DFT results

Al-doped monoclinic Hf0.25Zr0.75O2 (P21/c) with Al on 6.25% of cation sites and charge-compensating vacancies on 1.56% of O sites, no applied stress, one SQS realization with cell contents Zr23Hf7Al2O63 / r2SCAN+rVV10 / effective coordination number of Al: 5.2 / mean bond distance of Al to its bonded neighbours: 1.921 Å / effective coordination number of Zr: 6.5 / mean bond distance of Zr to its bonded neighbours: 2.130 Å / effective coordination number of Hf: 6.7 / mean bond distance of Hf to its bonded neighbours: 2.128 Å
antipolar Pbca Hf0.5Zr0.5O2 co-doped with 6.25% Al and 6.25% Gd on the cation sublattice and charge-compensated by 3.12% vacancies on the O sublattice, no applied stress, one SQS realization with cell contents Hf14Zr14Al2Gd2O62 / r2SCAN+rVV10 / effective coordination number of Al: 5.5 / mean bond distance of Al to its bonded neighbours: 1.932 Å / effective coordination number of Hf: 6.7 / mean bond distance of Hf to its bonded neighbours: 2.126 Å / effective coordination number of Zr: 6.5 / mean bond distance of Zr to its bonded neighbours: 2.137 Å